According to r²SCAN, harmonic, tetragonal CaHg2 (space group I4/mmm) has a min. optical phonon freq. at Γ (DFT-r2SCAN, neg. if imag.) of 62 cm^-1, a max. phonon frequency at q = 0 (r2SCAN, without NAC) of 169 cm^-1, a r2SCAN minimum phonon frequency ω_min over cell-doubling modes (< 0 if imaginary) of 26 cm^-1, a softest unstable phonon frequency calculated with the r2SCAN functional (negative, or 0 if there is none) of 0 cm^-1, an upper limit of the r2SCAN phonon spectrum of 179 cm^-1 and an average phonon frequency (r2SCAN) of 87 cm^-1.